{"compound": "amorphous HfO₂ with 6.7 F atoms/nm²", "system": "intact adsorbed MeOH, coverage = 0.84/nm2", "method": "r2SCAN on r2SCAN+rVV10 geometries", "remark": "one small patch, and a learned potential made the glass; the surface is metastable, as it has a lower form; a bond of the surface opens", "E_vac(with adsorbate) − E_vac(without adsorbate) [eV]": -0.54}